At the BEEF-vdW level, a rhombohedral Sc4RuZnGa2(10-10) slab in R-3m, #166 (4.0 Å thick film) shows a DOS near E_F (about ±0.2 eV) of 1.024 states/eV per atom.
At the SOGGA level, orthorhombic BaIrAs2 in Cmcm, #63 shows a DOS near E_F (about ±0.2 eV) of 0.433 states/eV per atom.
At the WC level, a film, in (001) orientation, of In2Se (diindium selenide) (ca. 9 Å thick, outermost indium exchanged for silver) shows a DOS near E_F (about ±0.2 eV) of 0.448 states/eV per atom.
According to DFT (PBEsol), tetragonal Cu5Al4 in I4/mmm, #139 has a DOS near E_F (about ±0.2 eV) of 0.322 states/eV per atom, a polycrystalline shear modulus in the Voigt-Reuss-Hill approximation of 38.79 GPa, a Young's modulus (Voigt–Reuss–Hill average) of 105.8 GPa, a c11 of 165.9 GPa, a c12 of 118.8 GPa and a c13 of 101.1 GPa.
According to DFT (PBEsol), the (101) surface of Au5Cu4Ge in P4/mmm (12.2 Å film) has a DOS near E_F (about ±0.2 eV) of 0.284 states/eV per atom.
According to HSEsol+SOC, the (110) surface of TaNbW2 in P4/mmm (11.3 Å film) has a DOS near E_F (about ±0.2 eV) of 0.644 states/eV per atom.
At the TASK level, a sheet of PdBr3 in C2/m (3 layers) (remark: doubtful: the cells may differ in a second way, such as a distortion that only some of them made, so their differences needn't come from the stated change) shows a DOS near E_F (about ±0.2 eV) of 0.794 states/eV per atom.
According to hybrid DFT (HSE06), a rhombohedral Y3N2(11-20) slab in R-3m, #166 (6.9 Å thick film) has a DOS near E_F (about ±0.2 eV) of 0.512 states/eV per atom.
According to hybrid DFT (HSE06), the (001) surface of BaNiGa2 in Cmcm (10.6 Å film) has a DOS near E_F (about ±0.2 eV) of 0.456 states/eV per atom.
At the DFT (r2SCAN) level, a film, in (100) orientation, of Pd4Au4Ag (slab thickness of about 8 Å, indexed in the ordered cell, Au atoms nearest the surface replaced with Li) (remark: doubtful) shows a DOS near E_F (about ±0.2 eV) of 0.568 states/eV per atom.
According to DFT (LDA), a tetragonal ScBiSe(110) slab in P4/nmm, #129 (10.8 Å thick film) has a DOS near E_F (about ±0.2 eV) of 0.507 states/eV per atom.
According to HSEsol, a tetragonal CrCu8(001) slab in I4/mmm, #139 (7.3 Å thick film) has a DOS near E_F (about ±0.2 eV) of 0.265 states/eV per atom, a spin polarization near E_F of -3.10 % and a largest single-site spin moment (m_max) of 4.111 μB.